Calculated properties

We ran PBEsol on MgCu$_5$ (C2/m) and found that its Debye characteristic temperature from elastic data is 345.7 K.
We ran PET-OMat-S (machine-learned potential) on ZrVCo (Imma) and found that its Debye characteristic temperature from elastic data is 351.5 K.
We ran MACE-MPA-0 (machine-learned potential) on Ca12SnSi3O4 (Im-3m) and found that its Debye characteristic temperature from elastic data is 431.5 K.
When Ta$_2$NbW$_6$Al$_3$ (Immm) is calculated with PBEsol, the Debye characteristic temperature from elastic data is 257.4 K.
We ran PBEsol on PtPd5 (C2/m) and found that its Debye characteristic temperature from elastic data is 284.8 K.
We ran PBEsol on La$_2$ZnIn (P4/mmm) and found that its Debye characteristic temperature from elastic data is 199.6 K.
We ran r2SCAN on In2TeS (Pmn21) (remark: doubtful: it relaxed to a cell whose proportions differ from the given one's by over 8%) and found that its Debye characteristic temperature from elastic data is 174.0 K.
We ran HISS on RbKPtTe2 (Imm2) and found that its Debye characteristic temperature from elastic data is 141.4 K.
We ran PBEsol on Zr$_6$Ru$_5$Pd (Immm) and found that its Debye characteristic temperature from elastic data is 333.2 K.
We ran PBEsol on Cs$_2$SCl$_4$Br$_2$ (I4/mmm) and found that its Debye characteristic temperature from elastic data is 144.0 K.
We ran HSE06 on Na$_4$In$_4$AsP$_3$ (P1) and found that its Debye characteristic temperature from elastic data is 232.5 K.
We ran r2SCAN on Cs$_4$Au$_2$Cu$_2$TeSe$_2$S (P1) and found that its Debye characteristic temperature from elastic data is 105.8 K.